First-principles data

* monoclinic Ge3 O8 Si1 (P2), biaxially strained by +1% in the (001) plane, cell otherwise fixed: GLLB-SC electron effective mass 0.30 m₀
* trigonal Mo1 Se1 Te1 (P3m1), biaxially strained by +1.5% in the (0001) plane, cell otherwise fixed: LDA computed electronic band gap 0.37 eV
* trigonal C3 Hf1 V1 W1 (P-3m1), P-3m1 atomic arrangement with 0% mixed pairs: r2SCAN+SOC (remark: doubtful: it includes the strain energy of another functional's geometry) E_form -0.46 eV per atom
* hexagonal Ge3 Hf3 N8 (P-6): GGA-PBEsol directional harmonic mean hole mass ⟨1/mh*⟩⁻¹ 1.294 m₀